First-principles data

O4 Os1 Rb2 in P$\bar{6}$2m, spins: c by HSE06 with spin-orbit coupling => HSE06+SOC band gap 1.78 eV
tetragonal BiOI by HSE06 with spin-orbit coupling => HSE06+SOC band gap 1.89 eV, E$_{inv}$ (HSE06, negative for inverted bands) 1.96 eV
As2 Ba1 Hg1 Mg1 in I$\bar{4}$m2 by HSE06 with spin-orbit coupling => HSE06+SOC band gap 0.48 eV, E$_{inv}$ (HSE06, negative for inverted bands) 0.50 eV
Li2AgBi in F-43m by HSE06 with spin-orbit coupling => HSE06+SOC band gap 0.00 eV, E$_{inv}$ (HSE06, negative for inverted bands) -1.16 eV
Au1 Ra2 Sb1 in Fm$\bar{3}$m by HSE06 with spin-orbit coupling => HSE06+SOC band gap 1.06 eV, E$_{inv}$ (HSE06, negative for inverted bands) 1.48 eV